Computed values

formula	space group	system	method	formation energy from the elements [eV/atom]
AlRh<sub>5</sub>Ti<sub>2</sub>	Pbam	-	r2SCAN meta-GGA	-0.91
Ga<sub>2</sub>NV<sub>3</sub>	P4<sub>1</sub>32	-	r2SCAN meta-GGA	-0.69
Zn2SnGeN4	Pc	-	r2SCAN+rVV10	-0.26
SrNdAlO4	I4mm	-	HSE06 hybrid DFT	-3.23
BaCdOTe	P63mc	-	HSE06+D3	-1.69
MgN<sub>2</sub>Y<sub>3</sub>	P6<sub>3</sub>/mmc	-	r2SCAN meta-GGA	-1.28
ZrNF (zirconium nitride fluoride)	P2<sub>1</sub>/c	-	r2SCAN meta-GGA	-2.84
FeO<sub>6</sub>Sb<sub>2</sub>	P4<sub>2</sub>/mnm	-	HSE06 hybrid DFT	-1.49
FeMgNaO<sub>12</sub>S<sub>3</sub>	R3c	-	r2SCAN+U	-1.91
LaBi3Fe4O12	Pm	-	r2SCAN+U	-1.84
Ag<sub>8</sub>Hg<sub>16</sub>In<sub>7</sub>RhSe<sub>32</sub>	P1	spin-unpolarized	r2SCAN+rVV10	-0.31
ThB2C	R-3m	-	r2SCAN meta-GGA	-0.59
Ag2ZnGeTe2S2	C2	-	HSE06 hybrid DFT	-0.34
GaNZr<sub>3</sub>	Cmcm	-	r2SCAN meta-GGA	-1.19
GaMg<sub>2</sub>N<sub>4</sub>Sb	Pmn2<sub>1</sub>	-	HSE06 hybrid DFT	-0.44
Cr<sub>3</sub>Ir<sub>5</sub>	Amm2	-	r2SCAN meta-GGA	-0.24